Calculated properties

LiCaP3O9 [P-1] / HSE06 / computed bandgap energy: 7.74 eV